Simulation summary

When InGaAl2N4 [Cm] (+1.6% (001) biaxial strain) is calculated with PBE, the distance from aluminum to the furthest atom in its first coordination sphere is 1.999 Å and the lattice strain perpendicular to the (001) planes is -1.222 %.
When IrAl2 [I4/mmm] is calculated with PBEsol (remark: doubtful: the cell is unstable against strain in DFT), the C11 is 160.1 GPa, the C12 is 256.7 GPa, the C13 is 121.5 GPa, the C33 is 361.6 GPa and the C44 is 144.2 GPa.
We ran r²SCAN on an atomically thin sheet of HfSTe and found that its electron affinity (EA) is 5.2 eV.
When GeSc2S2Te2 [I-4m2] is calculated with PBE, the formation energy per atom is -1.0 eV/atom.